DFT results

With spin-polarized r2SCAN+rVV10 on geometries relaxed without spin, we obtain for a shorted FeCAP made of (001)-oriented Pca21 Hf₀.₅Zr₀.₅O₂ and (100)-oriented, oxygen-terminated RuO₂ electrodes (8 cation planes thick, ordered alloy, rutile RuO2 strained to fit the film, abrupt single-domain model, polarization counted from cubic fluorite, with 1/2 O added for each outermost cation at its top interface, polarized toward the top interface) (remark: the same calculation in HSE06 missed its lab check) an electron Schottky barrier height with polarization pointing away from the interface of 3.70 eV, an electron injection barrier at the electrode to which the polarization points of 4.12 eV, an E_F − E_V at the interface that the polarisation points away from of 0.95 eV and a hole barrier height for polarization directed toward the interface of 0.53 eV. Calculations on a shorted capacitor of wurtzite Al0.67Sc0.33N (0001) on Pt(111) and under Au(111) (8 cation planes thick, ordered alloy with zigzag chains of the rarer cation, fcc Pt and fcc Au strained to fit the film, abrupt single-domain model, polarized toward the top interface) with HSE06 band edges on the r2SCAN+rVV10 line-up (remark: this method missed its lab check) yield an electron Schottky barrier height with polarization pointing away from the interface of 2.10 eV, an electron injection barrier at the electrode to which the polarization points of 1.78 eV, an E_F − E_V at the interface that the polarisation points away from of 1.99 eV and a hole barrier height for polarization directed toward the interface of 2.30 eV. Calculations on a shorted FeCAP made of (001)-oriented Pca21 Hf₀.₅Zr₀.₅O₂ and (111)-oriented, tantalum-terminated TaN electrodes (thickness 8 cation planes, ordered alloy, NaCl-type TaN strained to the film, abrupt single-domain model, cubic fluorite as the polarization reference, top interface with 1/2 additional N per outermost cation, polarization down (away from the top)) with RPBE on r2SCAN+rVV10 geometries (remark: the same calculation in HSE06 missed its lab check; an electrode reconstructed) yield an electron Schottky barrier height with polarization pointing away from the interface of 0.91 eV, an electron injection barrier at the electrode to which the polarization points of 1.65 eV, an E_F − E_V at the interface that the polarisation points away from of 3.27 eV and a hole barrier height for polarization directed toward the interface of 2.52 eV. Calculations on a shorted capacitor of polar (Pca21) Hf0.5Zr0.5O2 (001) between Si-ended CoSi2(001) electrodes (8 cation planes thick, ordered alloy, fluorite-type CoSi2 strained to fit the film, abrupt single-domain model, polarization counted from cubic fluorite, with 1/2 H added for each outermost cation at its top interface, polarized away from the top interface) with TASK on r2SCAN+rVV10 geometries (remark: the same calculation in HSE06 missed its lab check; the electrode is strained by up to 5.1%) yield an electron Schottky barrier height with polarization pointing away from the interface of 1.76 eV, an electron injection barrier at the electrode to which the polarization points of 1.90 eV, an E_F − E_V at the interface that the polarisation points away from of 3.55 eV and a hole barrier height for polarization directed toward the interface of 3.41 eV. Calculations on a shorted capacitor of wurtzite Zn0.67Mg0.33O (0001) between N-ended HfN(111) electrodes (8 cation planes thick, ordered alloy with zigzag chains of the rarer cation, rock-salt HfN strained to fit the film, abrupt single-domain model) with HSE06 band edges on the r2SCAN+rVV10 line-up (remark: this method missed its lab check; an electrode reconstructed; a band edge is near the Fermi level in r2SCAN+rVV10, so carriers may spill into the film) yield an electron Schottky barrier height with polarization pointing away from the interface of 1.16 eV, an electron injection barrier at the electrode to which the polarization points of 0.48 eV, an E_F − E_V at the interface that the polarisation points away from of 2.31 eV and a hole barrier height for polarization directed toward the interface of 2.99 eV. Calculations on the W/o-Hf₀.₅Zr₀.₅O₂/W stack in short circuit ((001)-oriented Pca2_1 film, (110)-oriented metal) (8 cation planes thick, ordered alloy, bcc W strained to fit the film, abrupt single-domain model, polarization counted from cubic fluorite, with Hf in place of all the outermost cations at its top interface, polarized away from the top interface) with PBEsol on r2SCAN+rVV10 geometries (remark: the same calculation in HSE06 missed its lab check) yield an electron Schottky barrier height with polarization pointing away from the interface of 1.23 eV, an electron injection barrier at the electrode to which the polarization points of 1.77 eV, an E_F − E_V at the interface that the polarisation points away from of 2.82 eV and a hole barrier height for polarization directed toward the interface of 2.28 eV. Calculations on a shorted capacitor of polar (Pca21) Hf0.5Zr0.5O2 (111) between Ir(111) electrodes (6 cation planes thick, ordered alloy, fcc Ir strained to fit the film, abrupt single-domain model, polarization counted from cubic fluorite, with 1/2 H added for each outermost cation at its top interface, polarized toward the top interface) with r2SCAN+rVV10 (remark: the same calculation in HSE06 missed its lab check) yield an electron Schottky barrier height with polarization pointing away from the interface of 2.10 eV, an electron injection barrier at the electrode to which the polarization points of 2.02 eV, an E_F − E_V at the interface that the polarisation points away from of 2.49 eV and a hole barrier height for polarization directed toward the interface of 2.58 eV. With HSE06 band edges on the r2SCAN+rVV10 line-up, we obtain for the Mo/o-Hf₀.₅Zr₀.₅O₂/Mo stack in short circuit ((001)-oriented Pca2_1 film, (110)-oriented metal) (8 cation planes thick, ordered alloy, bcc Mo strained to the oxide's in-plane lattice, abrupt single-domain model, P relative to fluorite (cubic), top Mo electrode with its interface plane replaced by Ti, P toward the top interface) (remark: this method missed its lab check; a band edge is near the Fermi level in r2SCAN+rVV10, so carriers may spill into the film; electrons in the film probably pin an interface's barrier) an electron Schottky barrier height with polarization pointing away from the interface of 1.88 eV, an electron injection barrier at the electrode to which the polarization points of 0.73 eV, an E_F − E_V at the interface that the polarisation points away from of 3.87 eV and a hole barrier height for polarization directed toward the interface of 5.01 eV.